First-principles data

ThCu2Ga3 (P6/mmm) by r2SCAN → volume 16.9 Å³ per atom
V2O(PO4) (I41/amd) by r2SCAN → formation energy -2.54 eV per atom
monoclinic Cu₂HgSnTeS₃ (No. 8), (010)-oriented surface by RPBE → adsorption energy of H by RPBE 0.20 eV
monoclinic Cu2GeS3 (Cc), interstitial Be by the study of a defect (r2SCAN, against HSE06's band edges) → defect's formation energy in mid-gap, under the growth that favours it 2.97 eV, interstitial's formation energy in mid-gap, from its element 1.13 eV
rhombohedral Mg₃TeO₆ (No. 148), gap: HSE06, wavelength: 589, thickness: 500 by r2SCAN with independent particles and HSE06's gap, at long wavelengths → long-wave refractive index by independent particles 1.74, long-wave birefringence by independent particles 0.003
Cs3Fe2Cl9 (P-3m1) by r2SCAN+U+rVV10 → formation energy -1.67 eV per atom
monoclinic Li₂Y₂B₂TeO₁₀ (No. 14) by r2SCAN → volume 11.3 Å³ per atom
monoclinic AgCdGaTe₃ (No. 8), substitutional zinc impurity at the gallium site by the study of a defect (r2SCAN, against HSE06's band edges) → defect's formation energy in mid-gap, under the growth that favours it -0.01 eV
Sr7CdMn4Sb4O24 (P1) by HSE06 → density 6.11 g/cm³, energy above competing phases 24 meV/atom
tetragonal TaV₂O₆ (No. 136) by r2SCAN → net magnetic moment 0.33 μB per atom
monoclinic La₅AgTe₄ (No. 12) by r2SCAN → volume 33.8 Å³ per atom
zircon-type YAsO4 (I41/amd) by HSE06 with spin-orbit coupling where it matters, at 300 K → density-of-states mass of the electrons in HSE06 0.47 mₑ
tetragonal ZrNbSn (No. 139) by r2SCAN → formation energy -0.47 eV per atom
orthorhombic Cd₄ZnS₅ (No. 36), carriers: holes by HSE06 with spin-orbit coupling where it matters, averaged at 300 K → mean hole mass in HSE06 1.24 mₑ
hexagonal Er₃NiAl₃Ge₂ (No. 189) by r2SCAN → mean energy of a set of vacancies 1.43 eV
triclinic PdV₂O₆ (No. 2) by HSE06 → calculated band gap 2.12 eV
orthorhombic TcIr₂ (No. 63), (001)-oriented surface by BEEF-vdW, on RPBE's structures → adsorption energy of O by BEEF-vdW -0.45 eV, adsorption energy of CO by BEEF-vdW -1.76 eV, adsorption energy of O less that of CO by BEEF-vdW 1.32 eV
ZrCuSn2 (P4/nmm), (112) surface by r2SCAN → work function 4.40 eV
orthorhombic CaPbO₃ (No. 62) by r2SCAN → electronic permittivity by r2SCAN 5.42
Hf2Ti2N3 (C2/m), (001) surface by r2SCAN → work function 3.48 eV
rhombohedral Sr₄CaO₅ (No. 166) by HSE06 → calculated least direct gap 4.97 eV, calculated band gap with spin-orbit coupling 4.80 eV
orthorhombic TlCaBr₃ (No. 63) by r2SCAN's harmonic phonons, and in part a learned potential's expansion of a structure that it relaxed and DFT didn't → zero-point shift of the gap, with r2SCAN's phonons -194 meV, shift of the gap at 300 K from the static crystal's, with r2SCAN's phonons -456 meV, change of the gap with temperature near 300 K, with r2SCAN's phonons -1.150 meV/K
rhombohedral Y₂SiTe (No. 166), (10-14)-oriented surface by r2SCAN → adsorption energy of whole CH4 in r2SCAN -0.18 eV
GaGe2Sb (I-42d), interstitial H by the study of a defect (r2SCAN+rVV10, against HSE06's band edges) → defect's formation energy in mid-gap, under the growth that favours it 1.67 eV
D022 NbAl₃ (No. 139), (001)-oriented surface by r2SCAN → surface energy 2.27 J/m²
HfCuSiAs (P4/nmm), (112) surface by r2SCAN → work function 4.45 eV
trigonal Mg₂HfN₂ (No. 164) by r2SCAN+rVV10 → bulk modulus 126 GPa
monoclinic Cu₂TiTe₃ (No. 12), (20-1)-oriented surface by RPBE → adsorption energy of O by RPBE 0.417 eV, adsorption energy of OOH by RPBE 3.38 eV, adsorption energy of O less that of OOH by RPBE -2.96 eV
CaLa2Te3 (P-3m1) by r2SCAN+rVV10 → calculated band gap 0.00 eV
arsenopyrite-type FeAsTe by HSE06 → calculated least direct gap 1.62 eV
tetragonal Ta₂Ru (No. 139), (110)-oriented surface by r2SCAN → work function 4.49 eV
corundum-type Mg₄Ta₂O₉ by r2SCAN → depth of the self-trapped hole's level 2.28 eV, hole self-trapping energy 0.86 eV